Simulation summary

| Crystal | Method | Remark | Dissociation energy at 0 K [eV] |
|---|---|---|---|
| the gas-phase dissociation Ru(iPrCp)⁺ → Ru + iPrCp⁺ (rearranged) | ωB97M-V//ωB97X-D3(BJ) | not checked against measurements; an atom's spin-orbit lowering may be too small | 4.86 |
| the gas-phase dissociation SiH3(OCH2CF3)⁺ (in loosely held pieces) → SiH2(OCH2CF3)⁺ (rearranged) + H | ωB97M-V//ωB97X-D3(BJ) | not checked against measurements | -0.02 |